DFT results

Pb1 Si1 Sn3 [No. 160] was studied in r²SCAN (remark: without LO-TO splitting), where its highest phonon wavenumber at q = 0 (without LO–TO splitting) equals 321 cm^-1.
Within optB88-vdW, ordered Hf<sub>0.75</sub>Zr<sub>0.25</sub>S<sub>2</sub> [No. 12] is found to have a computed band gap of 0.58 eV.
Within r²SCAN, Fr6Se2IBr [P-6m2] (+2% biaxial strain in the (0001) plane) is found to have a lattice parameter a of 8.872 angstrom, a density of 4.639 g/cm^3, a ⟨d<sub>NN</sub>⟩ of 3.643 angstrom, a shortest Br nearest-neighbour distance of 4.436 angstrom and a maximum first-shell bond length around bromine of 4.436 angstrom.
ordered Ta<sub>1.5</sub>Nb<sub>0.5</sub>W [No. 123] was studied in SG4, where its volume per atom equals 16.9 A^3/atom.
Within LDA, Ca1 Cl1 N1 Sr1 [No. 164] is found to have a volume per atom of 19.7 A^3/atom.
Within r²SCAN, P1 Sc1 Ti1 [No. 129] is found to have a room-temperature resistivity of 41.9 micro-ohm cm.
Within WC, Cu5 P1 Zr1 [No. 123] (lattice parameters set to ZrIr<sub>5</sub>P values) is found to have a N(E) within ~0.2 eV of E<sub>F</sub> of 0.705 states/eV per atom.
Au1 Ni2 Si1 [No. 123] (lattice parameters set to Ni<sub>2</sub>AuGa values) was studied in WC, where its average Fermi velocity equals 3.018 10⁵ m/s.
Ag2 Ni2 Zn1 [No. 139] was studied in PBEsol, where its lowest zone-center optical phonon frequency (negative if imaginary) equals 96.05 cm^-1.
C4 Cr1 Nb3 [No. 221] was studied in SevenNet-0 (machine-learned potential), where its G<sub>VRH</sub> equals 129.7 GPa, its Young's modulus (Voigt–Reuss–Hill average) equals 341.6 GPa, its highest zone-center phonon frequency of the computed cell equals 494.7 cm^-1, its mixing enthalpy with respect to Fm-3m NbC and Fm-3m CrC equals 101.1 meV per atom, its ν<sub>H</sub> equals 0.317 and its polycrystalline longitudinal sound velocity equals 8.220 km s⁻¹.
Within vdW-DF-cx, Ir3 Ru1 [No. 221] is found to have a volume per atom of 14.0 A^3/atom.
Within r²SCAN, Ti3MoCN3 [R3m] is found to have a N(E) within ~0.2 eV of E<sub>F</sub> of 0.403 states/eV per atom.
Within r2SCAN+rVV10, As2 Cr1 Ti1 [No. 164] (lattice parameters set to CrHfAs<sub>2</sub> values) is found to have a net spin moment of 0.00 μB/atom.
C1 Ge1 Si1 [No. 156] (at a pressure of 6 GPa) was studied in r2SCAN-L, where its volume per atom equals 13.5 A^3/atom.
Ir5 Re1 [No. 65] (biaxially strained by +3% in the (001) plane) was studied in r²SCAN, where its lattice parameter a equals 3.965 angstrom, its cell parameter along the b axis equals 11.86 angstrom, its cell length c equals 3.769 angstrom, its density equals 21.49 g/cm^3, its ⟨d<sub>NN</sub>⟩ equals 2.693 angstrom and its shortest Ir nearest-neighbour distance equals 2.670 angstrom.
Within PBEsol, Cs2 F6 Pb1 [No. 164] (at a pressure of 1.5 GPa) (remark: without LO-TO splitting) is found to have a highest phonon wavenumber at q = 0 (without LO–TO splitting) of 492 cm^-1.
Hg1 Pb3 S3 Se1 [No. 160] was studied in WC (remark: doubtful), where its CBM effective mass equals 0.22 m0.
Within PET-OMat-S (machine-learned potential), B1 zinc selenide (biaxially strained by +1% in the (001) plane) is found to have an E<sub>strained</sub> − E<sub>unstrained</sub> of 1.464 meV per atom and a mean in-plane stress (negative in compression) of 1.221 GPa.
Au9 Nb2 V1 [No. 164] was studied in r²SCAN, where its K<sub>0</sub> equals 151 GPa.
Within TASK, anatase (titanium dioxide) (biaxially strained by +1% in the (100) plane) is found to have a computed band gap of 2.99 eV. When unstrained TiO2 (anatase, I41/amd) is measured, the band gap is 3.2 eV (bulk).
Al1 Cu1 Ir1 Ta1 [No. 216] was studied in HSE06, where its computed band gap equals 0.78 eV.
ordered In<sub>0.25</sub>Al<sub>0.75</sub>Sb [No. 215] was studied in HSE06, where its computed direct band gap equals 1.522 eV.
Within GW (G₀W₀@r2SCAN), yttrium scandate [No. 161] is found to have a computed band gap of 6.59 eV. Experiment gives YScO3 (phase not stated) a band gap of 5.8 eV (film, co-sputtered on Ge).
Within optB88-vdW, O1 Ti3 [No. 63] is found to have a computed band gap of 0.00 eV.